Calculated properties

fluorite CaF2, nearest-neighbor O(F)–F(i) pair, 0 charge state, C_3v configuration by DFT-r2SCAN (remark: the ground state's spin is unsure; the defect has a further local mode, which wasn't calculated) → O–F bond length at the defect 1.478 Å, total spin magnetic moment 0 μ_B